First-principles data

A Zn dopant on a Si site in 4H-silicon carbide (Wyckoff 2b, 4 × C at ⟨d⟩ = 1.89 Å, all Δμ = 0 relative to the elements) was studied in r2SCAN with HSE06 band edges (remark: not checked against measurements), where its formation energy (E_F = E_g/2) equals 3.92 eV and its favoured charge state with the Fermi energy at the middle of the band gap equals -2 e.
CH3CH2CH2C adsorbed on the Ni(111) surface was studied in RPBE//rev-vdW-DF2 (remark: the same calculation in rev-vdW-DF2 missed its lab check), where its formation energy w.r.t. CH4(g) + H2(g) equals 3.65 eV.
A Zn atom (bonded to 5 O; 2.81 Å from the defect) (the higher in shift of 2 such) at interstitial H (charge +1; as a hydroxyl; nearest metals Zn at 2.4 Å, In at 2.8 Å, Zn at 2.8 Å, Zn at 2.8 Å and In at 2.9 Å) in amorphous InZnO_x (In/Zn = 1/5) was studied in r²SCAN (remark: not checked against measurements; a learned potential made the glass; includes a lasting rearrangement of the glass; without the cell's charged background, about 0.2 eV higher per unit of positive charge; with the core hole its sign may differ), where its initial-state Zn 1s core-level shift (CLS) from the mean Zn binding energy in the defect-free film equals 0.07 eV and its ΔE_B(Zn 1s, initial state) with respect to the same site in the defect-free cell equals 0.08 eV.
Within ωB97M-V//ωB97X-D3(BJ), gaseous ZrF (name: zirconium monofluoride) (remark: not checked against measurements; a ground state's spin is unsure) is found to have an adiabatic ionization potential of 6.77 eV, a vertical electron affinity EA_v of 0.71 eV and an adiabatic electron affinity of 0.78 eV.
the Ru_Ta defect 4.6 Å below the Ta(110) surface was studied in rev-vdW-DF2, where its height h of Ru above the top atoms of the bare surface equals -4.62 angstrom, its distance of Ru from the ideal lattice position equals 0.04 angstrom, its nearest-neighbor Ru–Ta distance equals 2.79 angstrom, its atoms-in-molecules (AIM) charge of ruthenium equals -1.24 e and its largest atomic displacement in the host lattice equals 0.09 angstrom.
substitutional Cu on the Al site at the Σ3 (111)[1-10] symmetric tilt grain boundary of CsCl-type RhAl (areal solute density 1/0.61 nm⁻²) was studied in r²SCAN (remark: not checked against measurements; the fracture surfaces are metastable), where its Rice-Wang change in work of separation per solute atom, solute at its most stable site on either fracture surface (negative if embrittling) equals 0.61 eV, its ΔW_sep (solute at its lowest-energy fracture-surface site) equals 0.16 J/m² and its FS segregation energy of the solute from a substitutional site in bulk RhAl, minimum-energy site on either fracture surface (negative = bound) equals 0.37 eV.
the aqueous cleavage of the Hf-O bond of Hf(OH)3-OZr(OH)3 (a cluster model of doped or mixed HfO2) by H3PO4 (extra explicit waters: 3, etchant: 1 M, path: new group binds to the metal first) was studied in r2SCAN-D4/SMD//B3LYP-D4 (remark: this method missed its lab check; includes the metal's uptake of water; the metal may hold too few waters; forms with a further bridge, which can be much lower, were left out), where its ΔG of INT3 vs. separated reactants (bond intact, new ligand other than H2O on the metal, 25 °C) equals -135.4 kJ mol⁻¹, its Gibbs energy of the fourth intermediate relative to the separated reactants (with the bond whole and a new group other than water on the metal, 25 °C) equals -96.2 kJ/mol and its relative Gibbs energy of the post-reaction complex (25 °C, separated reactants as zero) equals -62.9 kJ mol⁻¹.
Within RPBE on r2SCAN+rVV10 geometries, one Cr atom on free-standing monolayer GaS with one S vacancy in the upper face (remark: the same calculation in r2SCAN+rVV10 missed its lab check) is found to have a binding energy at the most stable site, relative to the free atom (positive = bound) of 2.66 eV, an E_TS (through-sheet penetration, free atom = 0) of 0.41 eV, an energy relative to an adatom on the pristine sheet at its deepest site of -2.15 eV and an energy of the penetration transition state referenced to the adatom on the pristine sheet of 0.92 eV.
A Ga atom (neighbours O at 1.84, 1.84, 1.86 and 1.88 Å; nearest metal Zn at 2.75 Å; 4.42 Å from the defect) at an O vacancy (charge +1; the missing O was bonded to 4 Zn; nearest metals Zn at 1.7 Å, Zn at 2.1 Å, Zn at 2.1 Å, Zn at 2.6 Å and Zn at 3.2 Å) in amorphous GaZnO_x (Ga/Zn = 1/2) was studied in LAK on r2SCAN geometries (remark: a learned potential made the glass; this form is never the stable one in HSE06), where its s-like net spin within the atom's PAW radius equals 0.006 electrons, its p-orbital spin population in the atom's PAW sphere equals 0.006 electrons and its n_d↑ − n_d↓ in the atom's PAW sphere equals 0.001 electrons.
An O atom (bonded to 3 In; 3.35 Å from the defect) at an O vacancy holding two H (charge +2; as one H on metal and a hydroxyl; the missing O was bonded to 2 In and 2 Ga; nearest metals Ga at 2.0 Å, In at 2.2 Å, Ga at 2.2 Å, In at 2.7 Å and Ga at 3.4 Å) in amorphous InGaO_x (In/Ga = 3/1) was studied in r²SCAN (remark: not checked against measurements; a learned potential made the glass; without the cell's charged background, about 0.2 eV higher per unit of positive charge; with the core hole its sign may differ), where its initial-state O 1s core-level shift (CLS) from the mean O binding energy in the defect-free film equals 0.10 eV and its ΔE_B(O 1s, initial state) with respect to the same site in the defect-free cell equals 0.15 eV.
the dissociation of adsorbed NH3 into adsorbed NH2 and H on Ru(0001) at an EtCp precoverage of 1.9 nm⁻² (supercell area of 1.59 nm²) was studied in optB88-vdW//rev-vdW-DF2 (remark: the same calculation in rev-vdW-DF2 missed its lab check on clean surfaces' barriers), where its forward barrier E_a,fwd, referenced to the adsorbed reactant equals 1.14 eV, its E_TS − E(separately adsorbed products) equals 1.42 eV and its transition-state energy relative to the gas-phase reactant equals 0.34 eV.
gaseous GaCl(NEtMe) (name: chloro(ethylmethylamido)gallium) was studied in ωB97M-V//ωB97X-D3(BJ) (remark: not checked against measurements), where its vertical ionization energy equals 8.26 eV, its vertical electron affinity EA_v equals 1.62 eV, its adiabatic electron affinity equals 2.40 eV and its VDE of the anion equals 2.97 eV.
An O atom (bonded to C, and to Hf of the surface) of intact adsorbed benzaldehyde on OH-terminated amorphous HfO2 (6.7 OH nm⁻²) (adsorbate coverage of 0.84 per nm²) was studied in r2SCAN ΔSCF on r2SCAN+rVV10 geometries (remark: its lab check passed, but had no case like this; one small patch, and a learned potential made the glass), where its oxygen 1s ionisation energy referred to the adsorbate-free surface's vacuum level after calibration against a single measured line equals 537.11 eV, its ΔE_B(O 1s) relative to the substrate line equals 2.76 eV, its initial-state component of the O 1s binding energy shift with respect to the substrate line equals 2.14 eV and its ΔBE_final(O 1s) vs. substrate peak equals 0.62 eV.
Al(CH3)3* + WCl5* → Al(CH3)3Cl* + WCl4* on W(110) was studied in harmonic transition-state theory on RPBE//rev-vdW-DF2 (remark: a bond is so stretched that an adsorbate may be little more than its pieces; only an estimate, as no saddle converged), where its base-10 logarithm of the per-site reverse rate constant in s⁻¹ at 300 °C and unit coverages equals 3.2.
A Cl atom (in Cl3Ti; bonded to Ti; accepting an H bond from O; Cl-Ti 2.34 Å) of the adsorbed product of the step O-H* + TiCl4 → O-TiCl3* + HCl on hydroxylated α-Al2O3(0001) termination with 15.3 μ-OH/nm² (adsorbate coverage of 0.73 per nm²) was studied in HSE06 ΔSCF on r2SCAN+rVV10 geometries (remark: its lab check passed, but had no case like this; the product may have lower forms), where its chlorine 2p3/2 ionisation energy referred to the adsorbate-free surface's vacuum level after calibration against a single measured line equals 202.05 eV.
an adlayer of Cp on Si-terminated HfSi(210) (axes b < c < a) (2.14 nm² cell) was studied in optB88-vdW//rev-vdW-DF2 (remark: not checked against measurements), where its ΔE_f per adsorbate at 0.5 nm^-2 vs. CH4(g) and H2(g), mean equals 4.35 eV, its ΔE_f per adsorbate at 0.9 nm^-2 vs. CH4(g) and H2(g), mean equals 4.34 eV, its ΔE_f per adsorbate at 1.4 nm^-2 vs. CH4(g) and H2(g), mean equals 4.34 eV, its ΔE_f per adsorbate at 1.9 nm^-2 vs. CH4(g) and H2(g), mean equals 4.35 eV, its ΔE_f per adsorbate at 2.3 nm^-2 vs. CH4(g) and H2(g), mean equals 4.42 eV and its ΔE_f per adsorbate at 2.8 nm^-2 vs. CH4(g) and H2(g), mean equals 4.47 eV.
A Si vacancy defect in α-quartz silicon dioxide in P3221, No. 154 (total spin moment of 0 μB in the -2 charge state and 1 μB in the -3 charge state) was studied in r²SCAN (remark: a lower electronic state was found; an unsure charge correction; such energies were too low in their lab check), where its E_opt (vertical), electron photoionization to the conduction band from charge -3 equals 4.58 eV and its vertical emission energy for radiative capture of a hole by the defect in charge state -3 equals 2.02 eV.
The intrinsic stacking fault (ISF) on (111) in gallium(III) arsenide in F-43m, No. 216 (2% biaxial tensile strain in the plane, periodic repeat of 45 Å) was studied in TASK on r2SCAN geometries (remark: not checked against measurements; a shift away from the gap comes only from the repetition), where its calculated decrease in band gap equals -0.016 eV, its valence band edge shift with respect to the perfect crystal equals -0.006 eV and its conduction band minimum relative to that of the pristine bulk equals 0.010 eV.
Within rev-vdW-DF2, atomic N adsorbed on bare TiN(111), ending in Ti (1.08 adsorbates per nm²) is found to have a shortest bond from adsorbate N to surface Ti of 1.93 angstrom.
the hcp-Ru(0001)/B1-TaN(001)/hcp-Ru(0001) trilayer with a spacer 4 atomic planes thick (films in order from the bottom, supercell of 15/10/15 surface cells, strained ≤ 1.8% to match, close-packed rows of each film at 4° then 4° to those of the film below) was studied in r²SCAN (remark: an idealized interface), where its interface spacing between TaN and the top Ru equals 2.51 angstrom, its min. N-Ru interatomic distance, TaN/Ru (top interface) equals 2.30 angstrom and its min. Ta-Ru interatomic distance, TaN/Ru (top interface) equals 2.45 angstrom.
Within rev-vdW-DF2, Cu(Me-amd) adsorbed on Cu(111) (Me-amd: N,N'-dimethylacetamidinate) is found to have a shortest bond between an Cu atom of the adsorbate and an Cu atom of the surface of 2.33 angstrom, a shortest N–Cu bond length between adsorbate and surface of 2.01 angstrom, a length of the Cu–N bond in the adsorbed state of 2.03 angstrom, a longest carbon-nitrogen bond length in the adsorbate of 1.48 angstrom and a carbon–carbon bond length in the adsorbate of 1.51 angstrom.
Within r2SCAN ΔSCF, a Sn dopant on an Al site in aluminum nitride (charge +1, atom: N with 3 Al at 1.90 to 1.91 Å and 1 Sn at 2.03 Å, 2.0 Å from the defect) (remark: such values missed their lab check) is found to have a ΔE_B(N 1s) relative to the perfect crystal of 0.97 eV, an initial-state component of the nitrogen 1s XPS chemical shift, referenced to the defect-free host of 1.22 eV and a screening contribution to the N 1s binding-energy shift with respect to the pristine crystal of -0.25 eV.
Within r2SCAN+rVV10//rev-vdW-DF2, the reaction cyclo[CCCH2CHCHCHCHCH]* → cyclo[CCCH2CHCHCCHCH]* + H* on Al/Ir-terminated IrAl(110) (remark: not checked against measurements) is found to have a reaction energy for separately adsorbed reactants and products of 0.18 eV.
Within harmonic transition-state theory on RPBE//rev-vdW-DF2, the reaction Al(acac)I2* → Al(acac)I* + I* on Al-terminated θ-CuAl2(001) (acac: acetylacetonate) is found to have a log10 γ at 300 °C, γ = reaction probability per gas-surface collision of -4.0.